Calculated properties

| Crystal | Symmetry | System | Theory | Result | experimental value |
|---|---|---|---|---|---|
| 1T-palladium diselenide | P3̄m1 | P = 15 GPa | DFT (PBEsol) | unit cell dimension a 3.633 Å; length of lattice vector c 4.410 Å; mass per unit volume 8.711 g/cm^3; average nearest-neighbor distance ⟨dNN⟩ 2.457 Å; d_min(Pd–first shell) 2.457 Å; d_max from Pd to its first coordination shell 2.457 Å | PdSe2 (distorted pyrite-type orthorhombic, Pbca) at ambient pressure: density = 6.77 g/cm³ |
| Au₄Nb₃TaLa₂ | C222 | in the La₂TaNb₃Ir₄ lattice | r2SCAN meta-GGA | N(E) within ~0.2 eV of EF 1.305 states/eV per atom | - |
| TlSr₂RbI₆ | R3 | - | r2SCAN+SOC | ΔHf -1.77 eV/atom | - |
| Sn₂NiInPd | P3m1 | - | HISS | bulk modulus K 100 GPa | - |
| stannic oxide (SnO₂) | P6₃22 | - | r2SCAN meta-GGA | ΔHf -1.38 eV/atom | SnO2 (tetragonal, P42/mnm): formation enthalpy = -577.63 kJ/mol (298 K) |
| MgCoGe | P4/nmm | +1.5% biaxial strain in the (001) plane | r2SCAN meta-GGA | N(E) within ~0.2 eV of EF 0.581 states/eV per atom; strain-induced change in total energy 4.169 meV per atom; ⟨σ∥⟩ (tension positive) 2.684 GPa | - |
| InTlK₂O₄ | P2/m | - | r2SCAN meta-GGA | unit cell dimension a 5.861 Å; unit-cell edge length b 3.375 Å; length of lattice vector c 6.408 Å; mass per unit volume 6.345 g/cm^3; average nearest-neighbor distance ⟨dNN⟩ 2.359 Å; cell angle beta (conventional cell) 107.7 degrees | - |
| Sb₂SSeTe | P2₁/m | (010)-plane biaxial strain: +2% | HSE06+D3(BJ) | calculated smallest valence-to-conduction band gap at the same k-point 0.542 eV; strain-induced change in total energy 4.094 meV per atom; ⟨σ∥⟩ (tension positive) 1.060 GPa | - |
| CdI₂Cl | C2 | - | DFT-LDA | me* 0.52 mₑ | - |
| MgY2Ag | P4/mmm | - | r2SCAN meta-GGA | ΔHf -0.22 eV/atom | - |
| CsZnAs | C2/m | at 2 GPa | r2SCAN meta-GGA | static dielectric constant κ 10.0 | - |
| ZnBeSe₂ | I4̄2d | - | HSE06 hybrid DFT | mass per unit volume 4.857 g/cm^3; average nearest-neighbor distance ⟨dNN⟩ 2.297 Å; unit cell dimension a 5.447 Å; length of lattice vector c 10.71 Å; mean interatomic distance between selenium and its 4 nearest neighbouring atoms 2.350 Å | - |